underdense amorphous InGaZnO$_4$ of density 4.75 g/cm³, O atom (bonded to 1 In and 2 Zn; 3.03 Å from the defect) at an O vacancy holding one H (charge +1; as H on metal; the missing O was bonded to 2 In and 1 Zn; nearest metals In at 2.1 Å, Zn at 2.5 Å, In at 2.6 Å, Zn at 2.9 Å and Zn at 3.7 Å) by HSE06 on r²SCAN geometries (remark: such values missed their lab check; a learned potential made the glass) → NQCC C_Q for ¹⁷O 5.45 MHz